Calculated properties

Calculations on ordered BaGaTa0.5Nb0.5O5 (space group #2) with DFT (r2SCAN) yield a mean separation ⟨d⟩ between niobium and its 6 closest neighbors of 1.994 Å.

With DFT (r2SCAN), we obtain for ordered NbAs0.5P0.5 (space group #8) a mean separation ⟨d⟩ between niobium and its 6 closest neighbors of 2.587 Å.

Calculations on NbS8W3 (space group #12) with r2SCAN+D3(BJ) yield a mean separation ⟨d⟩ between niobium and its 6 closest neighbors of 2.456 Å and a mean separation ⟨d⟩ between tungsten and its 6 closest neighbors of 2.420 Å.

Calculations on AsNbP2Ta2 (space group #9) with DFT (r2SCAN) yield a mean separation ⟨d⟩ between niobium and its 6 closest neighbors of 2.569 Å and a mean separation ⟨d⟩ between tantalum and its 6 closest neighbors of 2.561 Å.

With DFT (r2SCAN), we obtain for ordered BiTa0.5Nb0.5O4 (space group #3) a mean separation ⟨d⟩ between niobium and its 6 closest neighbors of 2.016 Å and a mean separation ⟨d⟩ between tantalum and its 6 closest neighbors of 2.009 Å.

With DFT (r2SCAN), we obtain for Hf2Nb2Si4TaTi (space group #10) a mean separation ⟨d⟩ between niobium and its 6 closest neighbors of 2.666 Å and a mean separation ⟨d⟩ between hafnium and its 6 closest neighbors of 2.703 Å.